First-principles data

formula & space group & case & theory & remark & result \\
\hline
GaAlN2 (gallium aluminum nitride) & P4/nmm & +0.8% (001) biaxial strain & revTPSS & - & energy relative to the unstrained cell 1.181 meV/atom; mean in-plane stress, positive in tension 3.219 GPa \\
Ta5Fe intermetallic & P4/mmm & -1.2% (100) biaxial strain & PET-OMat-S (machine-learned potential) & - & energy relative to the unstrained cell 3.122 meV/atom; mean in-plane stress, positive in tension -2.503 GPa \\
BC8 Si & - & shear strain of +1.8% between the [001] and [110] directions & DFT-HSE06 & - & energy relative to the unstrained cell 1.331 meV/atom; shear stress 1.338 GPa \\
Sn2Pb3S4Se & R3m & +1.6% (0001) biaxial strain & DFT-r2SCAN & - & energy relative to the unstrained cell 2.805 meV/atom; mean in-plane stress, positive in tension 1.162 GPa \\
CdCN2 & I-42d & +1.5% biaxial strain in the (100) plane & DFT-PBEsol & - & energy relative to the unstrained cell 1.474 meV/atom; mean in-plane stress, positive in tension 0.970 GPa \\
Hf2Ge & I4/mcm & +3% uniaxial strain along [100] & rev-vdW-DF2 & - & energy relative to the unstrained cell 11.03 meV/atom; uniaxial stress, positive in tension 6.099 GPa \\
Tl2O2ClI & Pmm2 & +2.4% (001) biaxial strain & r²SCAN+D3(BJ) & - & energy relative to the unstrained cell 9.156 meV/atom; mean in-plane stress, positive in tension 2.558 GPa \\
Sr2GeSe4 & Ama2 & -2.25% biaxial strain in the (001) plane & DFT-r2SCAN & - & energy relative to the unstrained cell 4.837 meV/atom; mean in-plane stress, positive in tension -1.202 GPa \\
CaAuZn2Si & I4mm & -2.4% uniaxial strain along [100] & PET-OMAD-S (machine-learned potential) & - & energy relative to the unstrained cell 2.651 meV/atom; uniaxial stress, positive in tension -1.959 GPa \\
ZrTiPd intermetallic & P4/nmm & +0.8% (001) biaxial strain & EAM (force field) & doubtful: it relaxed to a cell whose proportions differ from the given one's by over 8% & energy relative to the unstrained cell 0.260 meV/atom; mean in-plane stress, positive in tension 0.308 GPa \\
LaPdGe2Si & I4mm & -2% biaxial strain in the (100) plane & HISS & doubtful & energy relative to the unstrained cell 10.02 meV/atom \\
NiAu3 intermetallic & P4/mmm & -4.5% biaxial strain parallel to (001), zero out-of-plane strain & EAM (force field) & - & energy relative to the unstrained cell 74.42 meV/atom; mean in-plane stress, positive in tension -19.15 GPa \\
Al4S4TeSe & Cm & -3% (100) biaxial strain & r²SCAN+D3(BJ) & - & energy relative to the unstrained cell 20.82 meV/atom; mean in-plane stress, positive in tension -5.025 GPa \\
Cd8S6SeTe & R3m & +2% strain applied along the [0001] axis & DFT-PBEsol & - & energy relative to the unstrained cell 2.124 meV/atom; uniaxial stress, positive in tension 1.323 GPa \\
SrO3 (strontium oxide) & Aea2 & shear strain of +3% between the [100] and [010] directions & DFT-r2SCAN & - & energy relative to the unstrained cell 1.304 meV/atom; shear stress 0.978 GPa \\
2H-WSe2 & - & +4.5% biaxial strain parallel to (0001), zero out-of-plane strain & rVV10 & - & energy relative to the unstrained cell 51.99 meV/atom; mean in-plane stress, positive in tension 7.909 GPa \\
alpha-MoTe2 & - & -1% strain applied along the [1-100] axis & DFT (LDA) & - & energy relative to the unstrained cell 1.010 meV/atom; uniaxial stress, positive in tension -1.329 GPa \\
Sn2SeS3 & R-3m & -2.4% (0001) biaxial strain & DFT-PBEsol & - & energy relative to the unstrained cell 8.066 meV/atom; mean in-plane stress, positive in tension -2.358 GPa \\
Ag2WS4 (silver tungsten sulfide) & I-42m & +3% strain applied along the [100] axis & rVV10 & - & energy relative to the unstrained cell 3.874 meV/atom; uniaxial stress, positive in tension 1.622 GPa \\
HP3-SiS2 & - & +0.8% (110) biaxial strain & DFT (LDA) & - & energy relative to the unstrained cell 0.572 meV/atom; mean in-plane stress, positive in tension 0.545 GPa \\
Cu2CdSnTe4 (copper cadmium tin telluride) & I-42m & +2.25% strain applied along the [100] axis & DFT-PBEsol & - & energy relative to the unstrained cell 1.516 meV/atom; uniaxial stress, positive in tension 0.773 GPa \\
MgZrIrIn & F-43m & +1.5% biaxial strain in the (001) plane & DFT-r2SCAN & - & energy relative to the unstrained cell 2.880 meV/atom; mean in-plane stress, positive in tension 1.767 GPa \\
CdHgZn2Se4 (cadmium mercury zinc selenide) & P-42m & shear strain of +4.5% between the [110] and [001] directions & DFT-PBEsol & - & energy relative to the unstrained cell 4.583 meV/atom; shear stress 1.293 GPa \\
ZrTiPt2Si2 & P-4m2 & -3% biaxial strain in the (001) plane & DFT-PBEsol & - & energy relative to the unstrained cell 23.04 meV/atom; mean in-plane stress, positive in tension -6.947 GPa \\